Calculated properties

GGA-PBEsol gives intermetallic Mo2Cr (P-3m1, #164) a DOS within ~0.2 eV of E_F of 0.723 states/eV per atom and a mean Fermi speed of 5.881 10⁵ m/s.

HSE predicts that In3PAs2(10-10) (P-3m1, #164) (slab thickness = 6.8 Å) (remark: doubtful: it includes the strain energy of another functional's geometry) has a surface energy per unit area of 0.53 J/m2.

r²SCAN gives a Si-for-Ge substitution (Si_Ge) in magnesium platinum palladium germanide (MgPtPdGe) (F-43m, #216) (1-in-8 replacement) an a-axis lattice constant of 6.240 angstrom, a ⟨d_NN⟩ (dopant site, 8-fold coordination) of 2.593 angstrom and a relative change in mean atomic volume of -0.537 %.

r2SCAN+D4 gives the (100) facet of sodium magnesium antimonide (NaMgSb) (P4/nmm, #129) (slab thickness = 11.5 Å) an ionisation energy of 4.35 eV.

DD-RSH-CAM predicts that N substituting for P in B4PAs2Sb (Pmm2) (1 in 8) has a theoretical width of the largest electronic gap close to E_F of 1.174 eV and a theoretical E_gap (HOMO-LUMO) of 1.174 eV.

r²SCAN gives As substituting for P in H2MnP2O7 (C2/c) (1 in 8) (remark: doubtful) a substitution energy E_sub of 3.95 eV.

r²SCAN gives cadmium zirconium titanium oxide (Cd4ZrTiO8) (P222_1, #17) an average bond length from Zr to its 6 closest atoms of 2.108 angstrom.

r2SCAN+D3(BJ)-ATM predicts that Ge substituting for Bi (site 1 of 2) in Bi4V2O11 (P-1) (1 in 8) has a theoretical E_gap (HOMO-LUMO) of 0.615 eV.

PET-OMat-S (machine-learned potential) gives neutral Mn on the Sc site (Mn_Sc) in intermetallic ScMnPt2 (P4/mmm, #123) (32-atom supercell, referenced to the pure elements) a ΔE_f of 1.92 eV.

GGA-PBEsol gives the (001) facet of strontium phosphide (SrP2) (P2_1/c, #14) (slab thickness = 5.9 Å) a mean nearest-neighbor separation of 2.424 angstrom, a z_max − z_min of the slab's atomic positions of 5.635 angstrom and a shortest nearest-neighbor distance of 2.118 angstrom.

WC predicts that intermetallic Fe3In (P6_3/mmc, #194) has a net magnetization of 1.70 Bohr magnetons per atom.

HSE gives MgAlInSnO6 (R3, #146) an electron band mass of 0.29 mₑ.

PBEsol+DMFT gives intermetallic Ru3RhPt2 (P3m1, #156) a long-time d-shell moment in the paramagnet (maximum over sites) of 0.132 Bohr magnetons, a max. instantaneous d moment of 1.595 Bohr magnetons and a mass enhancement m*/m of 1.128.

HSE gives MgSc6Cu5 (Cmmm) a DOS within ~0.4 eV of E_F of 0.570 states/eV per atom.

HSE gives a neutral vacancy on the Se sublattice (V_Se) (site 2 of 4) in magnesium lead selenide (MgPb7Se8) (P-1, #2) (32-atom supercell) a theoretical width of the largest electronic gap close to E_F of 0.664 eV and a theoretical E_gap (HOMO-LUMO) of 0.664 eV.

BEEF-vdW predicts that a Lu-for-Sc substitution (Lu_Sc) (site 2 of 2) in yttrium scandium indium nitride (YSc4In3N8) (P2/m, #10) (1-in-12 replacement) (remark: doubtful: it includes the strain energy of another functional's geometry) has a substitution energy E_sub of 0.25 eV.